Calculated properties

Q: What does harmonic transition-state theory on rev-vdW-DF2 give for the reaction TiHNCl* → TiHCl* + N* on N/Ti-terminated TiN(100) (remark: this method missed its lab check on barriers)?
A: The log10 of the forward rate coefficient in s⁻¹ at 200 °C is -18.6, the log10 of the forward rate coefficient in s⁻¹ at 300 °C is -13.1, the log10 of the forward rate coefficient in s⁻¹ at 400 °C is -9.2 and the log10 of the backward rate constant in site⁻¹ s⁻¹ at 300 °C and unit coverages is 11.3.

Q: What does harmonic transition-state theory on optB88-vdW//rev-vdW-DF2 give for *Ru(OH) → *RuO + *H on RuAl(100) (Al-terminated) (remark: the same calculation in rev-vdW-DF2 missed its lab check on barriers)?
A: The log10 of the forward rate coefficient in s⁻¹ at 200 °C is 1.3, the log10 of the forward rate coefficient in s⁻¹ at 300 °C is 3.1, the log10 of the forward rate coefficient in s⁻¹ at 400 °C is 4.3 and the log10 of the backward rate constant in site⁻¹ s⁻¹ at 300 °C and unit coverages is 3.1.